{"compound": "CdBeTe2", "space_group": "Pna21", "system": "(100) surface", "method": "r²SCAN+rVV10", "surface formation energy [J m-2]": 0.41}
{"compound": "Fe7Ga", "space_group": "I4/mmm", "system": "(001) surface", "method": "DFT-r2SCAN", "surface formation energy [J m-2]": 2.04}
{"compound": "Si3P4", "space_group": "I-42m", "system": "(211) slab", "method": "DFT-r2SCAN", "remark": "may be polar", "surface formation energy [J m-2]": 0.94}
{"compound": "Li3Zn2Be2Al3S10", "space_group": "P1", "system": "(102) slab", "method": "DFT-r2SCAN", "surface formation energy [J m-2]": 0.40}